Formula, Space group, Case, Method, Surface energy [J/m²]
LiTi6C5O2, R3m, (0001) surface plane, r²SCAN, 0.8
Tc2Os3C, P63/mmc, (10-10) surface plane, r²SCAN, 2.6
NiF2, Pbcn, (001) surface plane, r²SCAN, 0.9
Cs2TlSb3As4, P212121, (100) surface plane, r2SCAN+rVV10, 0.2